Calculations on Pb3HgTe4 [R-3m] with GFN1-xTB (tight binding) yield a V/N of 29 A^3/atom.
Calculations on NbPtTaTe$_{6}$ [Cm] with r2SCAN+rVV10 yield a heat of formation of -0.4 eV per atom.
With SCAN, we obtain for Al$_{4}$CuNi [P3m1] a density of states within about 0.2 eV of the Fermi energy of 0.317 states/eV per atom.
With r2SCAN, we obtain for AlLa$_{2}$Se$_{6}$Ti [Fm-3m] a heat of formation of -1.4 eV per atom.
Calculations on Al$_{5}$As$_{3}$PSb [Imm2] with HSE06 (remark: doubtful) yield a CBM effective mass of 0.35 m_0.
Calculations on CsKSe [P4/nmm] with r2SCAN yield a CBM effective mass of 0.29 m_0.
Calculations on FeSeTe [P2/m] with HSEsol yield a calculated energy gap of 0.4 eV.
Calculations on Ga2B2As3Sb [P3m1] (+2% biaxial strain in the (10-10) plane) with PET-MAD-S 1.6 (machine-learned potential) yield a strain energy E$_{s}$ of 9.163 meV atom⁻¹ and a mean in-plane stress σ$_{∥}$ (positive = tensile) of 3.617 GPa.
Calculations on BaCu$_{3}$O$_{5}$Sr [C2/m] (C2/m order with 80% unlike pairs) with r2SCAN yield a V/N of 14 A^3/atom.
With GW (G₀W₀@PBEsol), we obtain for Na2MgZnF6 [R3] a calculated minimum direct band gap of 9.256 eV.
Calculations on PdSnTi$_{6}$ [P3] with optB88-vdW (remark: doubtful: it includes the strain energy of another functional's geometry) yield a heat of formation of -0.3 eV per atom.
With MACE-MPA-0 (machine-learned potential), we obtain for Rh4Pt6Ni2CuAu3 [P1] a heat of formation of 0.0 eV per atom.